Task: estimate the r2SCAN result for tetragonal AgGa3As2Se2 [P-4m2] (remark: without LO-TO splitting).
Answer: highest zone-center phonon frequency 278 cm-1

Q: What does PBEsol give for Y2CdCu [P4/mmm] (remark: without LO-TO splitting)?
A: The highest zone-center phonon frequency is 172 cm-1.

Task: estimate the r²SCAN+D3(BJ) result for trigonal SP2O6F2 [P-3].
Answer: lowest optical phonon at the zone centre (negative if imaginary) -238.7 cm⁻¹

Task: estimate the rVV10 result for trigonal Sn3Pt2S8Se2 [P3m1] (-1.5% uniaxial deformation along [11-20], cell otherwise fixed).
Answer: energy relative to the unstrained cell 2.197 meV/atom and uniaxial stress, positive in tension -2.132 GPa

Task: estimate the PBEsol+D3 result for AgCaAsO4 [I-4] (remark: doubtful: it includes the strain energy of another functional's geometry).
Answer: formation energy -1.54 eV/atom

Q: What does SevenNet-l3i5 (machine-learned potential) give for orthorhombic TiTaNi [Fmmm]?
A: The bulk modulus is 181 GPa.

Q: What does WC give for cubic Ir2ZnGa [Fm-3m]?
A: The calculated band gap is 0.00 eV.

Q: What does HSE06 give for cubic TaRh2In [Fm-3m]?
A: The density of states within about 0.2 eV of the Fermi level is 0.754 states/eV per atom and the mean Fermi velocity is 3.148 10⁵ m/s.

Task: estimate the PBEsol result for trigonal TaWMo2N4 [P-3m1] (under an applied pressure of 3 GPa).
Answer: density of states within about 0.2 eV of the Fermi level 0.329 states/eV per atom

Task: estimate the BEEF-vdW result for rhombohedral PtAlO2 [R-3m].
Answer: calculated band gap 0.00 eV

Q: What does PBEsol give for tetragonal HfIrCu2 [P4/mmm]?
A: The bulk modulus is 194 GPa.

Q: What does HSE06 give for monoclinic AuBiO2 [C2/m]?
A: The calculated smallest direct gap is 2.753 eV.